First-principles data

## 4H-silicon carbide, Si_C–O_C, lowest-energy configuration for each charge state
HSE06 results
remark: not checked against measurements
trace of the relaxation volume tensor for q = +2, E_F at the VBM: 14.9 Å^3
charge-state +2 relaxation volume, Fermi level pinned to the conduction band edge: 15.6 Å^3
formation energy shift per percent of tensile biaxial (001) strain, q = +2, at E_F = E_V: -508 meV/%
strain derivative of the defect formation energy for uniaxial stress along [100] (tensile strain positive), charge state +2, E_F at the VBM, minimum over defect orientations: -224 meV/%
maximum strain derivative of the defect formation energy over orientations, uniaxial tension along [100], charge state +2, Fermi level at the VBM: -155 meV/%

## theta-Al2O3 (C2/m), interstitial Zn, in the lowest form on its migration path
r2SCAN results
remark: not checked against measurements
trace of the relaxation volume tensor for q = +2, E_F at the VBM: 14.1 Å^3
charge-state +2 relaxation volume, Fermi level pinned to the conduction band edge: 28.5 Å^3

## wurtzite gallium nitride (P63mc, No. 186), Mn_Ga–Ge_Ga, lowest-energy configuration for each charge state
HSE06 results
remark: not checked against measurements
trace of the relaxation volume tensor for q = +1, E_F at the VBM: 0.5 Å^3
charge-state +1 relaxation volume, Fermi level pinned to the conduction band edge: 6.6 Å^3
formation energy shift per percent of tensile biaxial (001) strain, q = +1, at E_F = E_V: -96 meV/%
strain derivative of the defect formation energy for uniaxial stress along [100] (tensile strain positive), charge state +1, E_F at the VBM, minimum over defect orientations: -40 meV/%
maximum strain derivative of the defect formation energy over orientations, uniaxial tension along [100], charge state +1, Fermi level at the VBM: -24 meV/%

## cubic gallium arsenide, point defect Ga_As, lowest-energy configuration for each charge state
r2SCAN results
trace of the relaxation volume tensor for q = -2, E_F at the VBM: 5.7 Å^3
charge-state -2 relaxation volume, Fermi level pinned to the conduction band edge: -29.8 Å^3
formation energy shift per percent of tensile biaxial (001) strain, q = -2, at E_F = E_V: -30 meV/%
strain sensitivity of the charged-state formation energy at the VBM, q = -2, uniaxial tensile stress along [110], signed per unit tensile strain: -15 meV/%